CaLaGaSi in Amm2 was studied in LDA, where its mean density of states in a window of roughly ±0.4 eV centred on EF equals 0.548 states/eV per atom.
Within r2SCAN, CrPtPd6 in P4/mmm is found to have a mean density of states in a window of roughly ±0.4 eV centred on EF of 1.242 states/eV per atom, a degree of spin polarisation around EF of 40.07 % and a maximum local spin moment of 3.438 Bohr magnetons.
Within r2SCAN, a neutral O vacancy (site 1 of 3) in Sr3Nb2O7 in I4/mmm (24-atom cell) is found to have a mean density of states in a window of roughly ±0.4 eV centred on EF of 0.423 states/eV per atom.
Within PBEsol, VTiSrO₅ in C2/c is found to have a mean density of states in a window of roughly ±0.4 eV centred on EF of 0.402 states/eV per atom and a degree of spin polarisation around EF of 56.72 %.
Within MS1, ZrMoS4 in P-3m1 is found to have a mean density of states in a window of roughly ±0.4 eV centred on EF of 0.223 states/eV per atom.
HfInCuO₄ in Pmc2₁ was studied in HSE06, where its mean density of states in a window of roughly ±0.4 eV centred on EF equals 0.118 states/eV per atom.
Zn₆AgCu₅Sr₆ in P6̄ was studied in WC, where its mean density of states in a window of roughly ±0.4 eV centred on EF equals 0.580 states/eV per atom.
A neutral vacancy on the titanium sublattice in Ta₃Ti in P4/mmm (32-atom cell) was studied in PBEsol, where its mean density of states in a window of roughly ±0.4 eV centred on EF equals 1.329 states/eV per atom.